First-principles data

oxygen vacancy near the GeO2/Ge(001) interface (5.1 Å into the amorphous GeO2 from interface 2, total charge 0, reaction: Ge-Ge + HF → Ge-F + H-Ge) was studied in RPBE (remark: one path at one site in one model; may include a change elsewhere in the stack; not checked against measurements), where its forward barrier equals 1.15 eV, its reverse barrier equals 1.64 eV and its reaction energy (final less initial state) equals -0.49 eV.

Within LC-ωPBE, a threefold-coordinated C atom with one dangling bond and three Si neighbours, near the interface between SiO2 and the polar (0001) and (000-1) faces of 4H-SiC (model no. 2) (0.8 Å into the 4H-SiC from interface 2, the C face, (000-1), of 4H-SiC against SiO2, total charge 0, reaction: C• + H2 → C-H + H) (remark: one path at one site in one model; the start is hardly a minimum; the same calculation in HSE06 missed its lab check) is found to have a forward barrier of 0.07 eV and a reaction energy (final less initial state) of -0.34 eV.

a Si dangling bond back-bonded to three Si atoms near the HfSiO4/Si(001) interface (0.5 Å into the Si from interface 2, the lower (001) face of Si against HfSiO4, total charge 0, reaction: Si-H + H′2 → Si-H′ + HH′) was studied in HISS (remark: one path at one site in one model; the same calculation in HSE06 missed its lab check), where its forward barrier equals 2.64 eV, its reverse barrier equals 2.67 eV and its reaction energy (final less initial state) equals -0.03 eV.

Within HISS, an ordinary O atom close to the interface between SiO2 and the underlying Si(110) (0.7 Å into the amorphous SiO2 from interface 1, total charge +1, reaction: H in a bond of the channel → H on the interface's O) (remark: one path at one site in one model; the reactants have a lower arrangement; not checked against measurements) is found to have a forward barrier of 1.58 eV and a reaction energy (final less initial state) of -0.05 eV.

an O dangling bond (backed by one Al) near the interface of amorphous Al2O3 on monolayer WSe2 (1.1 Å into the amorphous Al2O3 from interface 2, total charge 0, reaction: O-H + H′2 → O-H′ + HH′) was studied in HISS (remark: one path at one site in one model; not checked against measurements), where its forward barrier equals 1.84 eV, its reverse barrier equals 1.84 eV and its reaction energy (final less initial state) equals 0.00 eV.

a germanium dangling bond with two Si back-bonds and one Ge back-bond near the SiO2/Si0.5Ge0.5(001) interface, Si0.5Ge0.5 relaxed (0.5 Å into the Si0.5Ge0.5 from interface 2, total charge 0, reaction: Ge-H + HF → Ge-F + H2) was studied in HISS (remark: one path at one site in one model; not checked against measurements), where its forward barrier equals 1.70 eV.